Nb₂WSe₆ (niobium tungsten selenide) (space group C2/m, monoclinic) was studied in r2SCAN+rVV10, where its field gradient Vzz (Nb) equals -6.91 ×10²¹ V/m², its field gradient's asymmetry (Nb) equals 0.09, its quadrupole coupling size (Nb) equals 53.5 MHz, its highest NQR line (Nb) equals 8.90 MHz, its field gradient Vzz (W) equals -19.5 ×10²¹ V/m² and its field gradient's asymmetry (W) equals 0.65.
Mg₃TiPt₄ intermetallic (space group Pmma, orthorhombic) was studied in r2SCAN, where its volume equals 15.5 Å³/atom.